Simulation summary

compound  space group  method  K_0 [GPa]
Au₂Cu₅Pt₂  C2/m, No. 12  DFT (r2SCAN)  182